Calculated properties

At the HISS level, monoclinic MgO6Si2Zn (C2/c) shows a calculated E_g (direct) of 7.204 eV.